Formula  Space group  Case  Method  Cell parameter a [Å]  Lattice constant c [Å]  Theoretical density [g/cm^3]  Average distance from each atom to its closest neighbor [Å]  Shortest Te–neighbor distance in the first coordination shell [Å]  Longest Te bond length in the first coordination shell [Å]
ordered PdTe0.5Se0.5  P-6m2  pressurized to 1 GPa  DFT-PBEsol  4.255  17.63  7.562  2.507  2.456  2.594